DFT results

Crystal & System & Functional & Remark & Result \\
\hline
Ti in place of one Al atom in the top plane of the Al/Ni-terminated NiAl(110) surface & - & rev-vdW-DF2 & this method missed its lab check on pure metals & energy to replace one aluminum atom with titanium using the elemental solids as reservoirs 0.53 eV; segregation energy ΔE_seg referenced to a like site 4.2 Å beneath the surface (negative values favour this site) 0.13 eV \\
ZrSi2(021) slab containing one Si_Zr antisite defect 4.3 Å from its Si-terminated surface & axes c < a < b & BEEF-vdW on rescaled rev-vdW-DF2 geometries & the same calculation in rev-vdW-DF2 missed its lab check on pure metals & energy to replace one zirconium atom with silicon using the elemental solids as reservoirs 4.69 eV \\
single O-for-Cu substitution 1.0 Å under the terminating Al plane of θ-CuAl2(001) & structural relaxation displaces oxygen from the site & BEEF-vdW on rescaled rev-vdW-DF2 geometries & the same calculation in rev-vdW-DF2 missed its lab check on pure metals & ΔE for host + H2O(g) → host with O replacing one Cu + H2(g) + Cu(s) -1.10 eV \\
substitutional Cl at a site 3.8 Å below the Ir(100) surface & - & RPBE on rescaled rev-vdW-DF2 geometries & the same calculation in rev-vdW-DF2 missed its lab check on pure metals; the real surface reconstructs, unlike this one & E_f(Cl_Ir) vs. HCl(g) − 0.5 H2(g) and solid Ir 5.46 eV \\
palladium in place of an tantalum atom in amorphous Ta4N5 & averaged over the different sites & PBEsol on r²SCAN geometries & not checked against measurements; a learned potential made the glass & substitutional defect formation energy (bulk Pd and bulk Ta reservoirs) 2.18 eV \\
Sb in place of one Ta atom 1.2 Å below the Si-terminated TaSi2(10-12) surface & Sb relaxes off the site & BEEF-vdW on rescaled rev-vdW-DF2 geometries & the same calculation in rev-vdW-DF2 missed its lab check on pure metals & substitution energy of Sb for Ta (Sb referenced to gas-phase SbH3 minus 3/2 H2, Ta to solid Ta) 0.46 eV \\
substitutional Mo at the Al site 5.5 Å below the Al-terminated γ-TiAl(110) surface & indices given with respect to the four-atom unit cell & RPBE on rescaled rev-vdW-DF2 geometries & the same calculation in rev-vdW-DF2 missed its lab check on pure metals & energy to replace one aluminum atom with molybdenum using the elemental solids as reservoirs 0.67 eV \\
Pt in place of one Ti atom 4.0 Å below the Al-terminated Al3Ti(110) surface & - & BEEF-vdW on rescaled rev-vdW-DF2 geometries & the same calculation in rev-vdW-DF2 missed its lab check on pure metals & energy to replace one titanium atom with platinum using the elemental solids as reservoirs -0.32 eV \\
O in place of one Si atom 3.0 Å below the Co/Si-terminated CoSi(100) surface & O relaxes off the site & RPBE on rescaled rev-vdW-DF2 geometries & the same calculation in rev-vdW-DF2 missed its lab check on pure metals; the clean slab may be magnetic & ΔE for host + H2O(g) → host with O replacing one Si + H2(g) + Si(s) 3.81 eV \\
single Ge-for-Cu substitution in the uppermost atomic plane of Cu(100) & - & rev-vdW-DF2 & this method missed its lab check on pure metals & energy to replace one copper atom with germanium using the elemental solids as reservoirs -0.59 eV; segregation energy ΔE_seg referenced to a like site 5.4 Å beneath the surface (negative values favour this site) -0.58 eV \\
Si-terminated MnP-type RhSi(011) with one Si atom replaced by Mo at a depth of 4.2 Å & indices refer to a cell with b < a < c & RPBE on rescaled rev-vdW-DF2 geometries & the same calculation in rev-vdW-DF2 missed its lab check on pure metals; a whole plane shifted sideways, so it may depend on the slab's size & energy to replace one silicon atom with molybdenum using the elemental solids as reservoirs 3.25 eV \\
Rh(211) (stepped surface) with Cl on one top-plane Rh site & Cl does not stay on-site when relaxed & rev-vdW-DF2 & this method missed its lab check on pure metals & E_f(Cl_Rh) vs. HCl(g) − 0.5 H2(g) and solid Rh -1.18 eV; segregation energy ΔE_seg referenced to a like site 4.5 Å beneath the surface (negative values favour this site) -4.62 eV \\